Calculated properties

Formula, Symmetry, System, Theory, Remark, E_form [eV atom⁻¹]
Cd3ZnTeSSe2, Cm, -, MACE-MPA-0+D3(BJ) (machine-learned potential), -, -0.55
In8AlGaP6As4, P1, -, AM05, doubtful: it includes the strain energy of another functional's geometry, -0.23
ordered Sn0.5Si0.5O2, P2_1, -, MS2, doubtful: it includes the strain energy of another functional's geometry, -2.19
Ag2AlGaSe4, I-4, -, DFT-LDA, doubtful: it includes the strain energy of another functional's geometry, -0.48
WMoS2Te2, Pm, -, PET-OMat-S (machine-learned potential), doubtful: it includes the strain energy of another functional's geometry, -0.37
ZrTe2, P-3m1, "freestanding sheet, 1 layer thick", MACE-MPA-0 (machine-learned potential), doubtful: it includes the strain energy of another functional's geometry, -0.89
GaB5Sb3As3, Cm, -, r²SCAN, -, 0.21
NaLiTa2O6, R3, -, r²SCAN, -, -2.87
KLaHf2O6, I-42m, -, SevenNet-0 (machine-learned potential), -, -3.32
SiTe2, I-42d, -, PW91, -, -0.04
InGaSe3, R3m, -, PBE+D3(BJ), -, -0.53
CsCl-type AuMg, -, -, GGA-PBEsol, -, -0.60